DFT results

With v2-sregTM, we obtain for the (10-10) surface of MgLaZn in P-62m (19.1 Å film) an electronic density of states near the Fermi level (within about 0.2 eV) of 0.992 states/eV per atom. With rVV10, we obtain for Se_Br in monoclinic ScIBr in No. 11 (1 in 8) a substitution energy of -0.2 eV. With DFT (PBEsol), we obtain for monoclinic Sn₂SiSe₂S₂ in No. 8 an E_f of -0.4 eV atom⁻¹. Calculations on tetragonal Ti₅S₄ in No. 87 with PET-OMat-S (machine-learned potential) yield a Voigt–Reuss–Hill shear modulus of 53.62 GPa, an E_Hill of 136.0 GPa, an elastic stiffness coefficient c11 of 149.1 GPa, an elastic stiffness coefficient c12 of 92.18 GPa, an elastic stiffness coefficient c13 of 50.05 GPa and an elastic stiffness coefficient c33 of 199.2 GPa. Calculations on rhombohedral Co₂AuSi₄ in No. 166 with vdW-DF3-opt2 yield an electronic density of states near the Fermi level (within about 0.4 eV) of 0.395 states/eV per atom. With GFN1-xTB (tight binding), we obtain for cubic BAs in F-43m a calculated Eg of 1.3 eV. Experimentally, it has a band gap of 1.82 eV (zincblende). With DFT (PBEsol), we obtain for Pd_Al in τ-MnAl (1 in 16) an electronic density of states near the Fermi level (within about 0.4 eV) of 0.623 states/eV per atom, a spin polarization near the Fermi level of -35.91 %, a total magnetization of the cell of 37.36 μ_B and a highest spin magnetic moment among all atomic sites of 2.396 μ_B. Calculations on Ga_Sn (11-fold site) in tetragonal LaRhSn₅ in No. 123 (1 in 20) with HSE06 hybrid DFT (remark: doubtful: it includes the strain energy of another functional's geometry) yield a substitution energy of -0.4 eV. Calculations on rhombohedral NbNi₃ in No. 166 with DFT (PBEsol) (remark: without LO-TO splitting) yield a highest phonon wavenumber at q = 0 (without LO–TO splitting) of 272 cm-1. With MS0, we obtain for neutral Zr_Au in tetragonal ZrAuGa₂ in No. 123 (32-atom cell, from the pure elements) (remark: doubtful: it includes the strain energy of another functional's geometry) an E_form of 0.6 eV. Calculations on Cd3Zn4S7 in Cm with HSE06 hybrid DFT yield a calculated max. energy gap near EF of 2.637 eV and a calculated HOMO-LUMO gap of 2.637 eV. Calculations on monoclinic Ta₂SnO₆ in No. 12 with DFT (PBEsol) yield a lowest optical phonon frequency at Γ (imaginary shown as negative) of -75.41 cm-1. Calculations on tetragonal Ti₂CrSi₂ in No. 127 with optB86b-vdW (remark: doubtful: it includes the strain energy of another functional's geometry) yield an E_f of -0.6 eV atom⁻¹. Calculations on the (10-10) surface of Cu3Sn2Bi in P63/mmc (7.3 Å film) with r2SCAN meta-GGA yield a surface energy per unit area of 0.6 J m-2. Calculations on a (010) slab of orthorhombic NiYb in No. 62 (7.8 Å film) with BEEF-vdW yield an electron work function of 3.3 eV. Calculations on trigonal ZrTiWTe₆ in No. 149 with PBEsol+DMFT yield a largest long-lived d-shell local moment in the paramagnetic state of 0.119 μ_B, a maximum short-time (τ = 0) d-shell moment of 1.581 μ_B and a quasi-particle mass in units of the bare band mass of 1.041.